crystal; symmetry; system; theory; remark; result
Ca2PdSi; P2_1/m; -; r²SCAN; -; compression modulus 49 GPa
ScRh3B (221) surface; Pm-3m; -; r2SCAN+rVV10; -; E_vac − EF 4.50 eV
HgCdTeSe; R3m; start: HSE06; GW (G₀W₀@HSE06); -; calculated band-gap energy 0.59 eV
Pb31GeSe32; R3m; -; DFT-LDA; -; "modulus of rigidity 31 GPa; E 78 GPa"
SrBi6V4O20; P-1; -; r2SCAN+U; -; "modulus of rigidity 30 GPa; E 76 GPa"
BaPtSi2; Pmmn; point defect S_i; r²SCAN; -; "binding energy of a single interstitial S atom 0.30 eV; ΔV_rel(S_i) 29.5 Å^3; ΔM_tot of the cell on adding one S atom 0.00 Bohr magnetons"
Cu7InP16; P1; -; r²SCAN; -; calculated band-gap energy 0.00 eV
hexagonal barium metatitanate; P6_3/mmc; -; the study of doping limits (r2SCAN, against HSE06's band edges); -; "n-type Fermi-level pinning position below the conduction band edge -0.85 eV; p-type doping limit above the VBM 1.35 eV; lesser of the p-type doping limit above EV and the n-type doping limit below EC -0.85 eV"
NaPd6Si4; P-6m2; -; r²SCAN; -; cell volume per atom 15.1 A^3/atom
MgZn2-type ZrOs2; -; -; r²SCAN; -; "modulus of rigidity 97 GPa; E 262 GPa"
NaLaFeH6; F-43m; -; r²SCAN; -; compression modulus 65 GPa
BaCuSi (0001) surface; P6_3/mmc; slab: large; RPBE; -; *OH adsorption energy ΔE from RPBE -1.58 eV
Cu12VAs3S16; R3c; -; r²SCAN; -; "modulus of rigidity 35 GPa; E 91 GPa"
HgSnS; P2_1/m; neutral point defect V_Sn, Sn-rich conditions; r2SCAN+rVV10; -; formation energy E_f 0.90 eV
ZnMn2WO6; R3; -; r²SCAN; -; total magnetic moment per atom 0.00 Bohr magnetons per atom
Ti5ZnGa3 (10-10) surface; P6_3/mcm; -; RPBE; -; "*OH adsorption energy ΔE from RPBE -2.31 eV; RPBE adsorption energy of Cl -2.58 eV; DFT-RPBE adsorption energy of atomic chlorine minus that of OH -0.274 eV"
Ta2Mn; I4/mmm; (105) surface, no spin; r²SCAN; -; E_surf 3.10 J m⁻²
Sc2HfN3 (10-12) surface; P-3m1; -; the study of adsorption in HSE06+D4 (starting from r2SCAN's structures); -; HSE06+D4 adsorption energy of oxygen -0.51 eV
CdVO3Cl; Pnma; (010) surface, against: InP; band alignment (HSE06, as a correction to r2SCAN+rVV10); about 0.3 eV more on a face of like energy; HSE06 hole injection barrier from InP 2.94 eV
BiCoS; P213; (100) surface; r2SCAN+rVV10; -; "semilocal electron affinity χ = E_vac − EC 4.26 eV; semilocal ionisation potential IP = E_vac − EV 4.70 eV"
Zn8Ge8Sb15O; C2; -; HSEsol; -; cell volume per atom 26.5 A^3/atom
HfTiSe4 (100) surface; P2/m; -; optB86b-vdW; -; E_surf 0.20 J m⁻²
SrTe3O8; P4_2/m; -; r²SCAN; -; calculated band-gap energy 2.98 eV
MnCoAl2 (112) surface; I4/mmm; slab: large; RPBE; -; RPBE adsorption energy of O -1.14 eV
Zr4NbGa3 (110) surface; I4/mcm; -; r²SCAN; -; E_surf 1.90 J m⁻²
Ga2AlN3; Imm2; -; r²SCAN; -; flatness of the equilibrium crystal shape 1.07
YHfN2 (10-14) surface; R-3m; -; r²SCAN; -; energy of hydrogen adsorption with the regularized-restored SCAN (r²SCAN) functional -0.36 eV
YHf3N4; R-3m; -; r²SCAN; -; compression modulus 251 GPa
Sn2Ge2O7; P-1; -; HSE; -; calculated smallest direct band-gap energy Eg,dir 3.11 eV
Ti5TaC3; C2/m; -; r²SCAN; -; "modulus of rigidity 124 GPa; E 309 GPa"
CeIrZn2 (100) surface; Cmcm; -; r²SCAN; -; E_vac − EF 3.52 eV
ilmenite-type magnesium metagermanate; -; -; r2SCAN, without spin-orbit coupling, averaged at 300 K, over all directions; -; average hole effective mass 3.40 m0